Within r2SCAN+rVV10, tetragonal copper arsenide (Cu2As) (P4/nmm, tetragonal) (spin-paired calculation) is found to have a heat of formation of 0.0 eV/atom. Within r2SCAN+rVV10, triclinic lithium mercury osmium oxide (LiHg6Os7O24) (P-1, triclinic) is found to have a heat of formation of -0.8 eV/atom. Within DFT (r2SCAN), PoO2 (Fm-3m) is found to have a heat of formation of -1.0 eV/atom. When it is measured, the formation enthalpy is -60 kcal/mol (298 K). orthorhombic tungsten telluride (WTe2) (Pnnm, orthorhombic) was studied in r2SCAN+rVV10, where its heat of formation equals 0.1 eV/atom. Measurements on WTe2 (Pmn21) find a formation enthalpy of -38 kJ/mol (single crystal, 298.15 K, fluorine combustion calorimetry). Within r2SCAN+rVV10, Nb5S8 (P312) is found to have a heat of formation of -1.3 eV/atom. tetragonal strontium iodide (SrI2) (P42/mnm, tetragonal) was studied in DFT (r2SCAN), where its heat of formation equals -1.9 eV/atom. Experiment gives SrI2 (Pbca) a formation enthalpy of -570 kJ/mol (298 K). monoclinic vanadium molybdenum oxide (V2MoO8) (P21/m, monoclinic) was studied in r2SCAN+rVV10, where its heat of formation equals -2.3 eV/atom. Within DFT (r2SCAN), cubic ordered Mg0.5Zn0.5Mn (F-43m, cubic) is found to have a heat of formation of 0.0 eV/atom.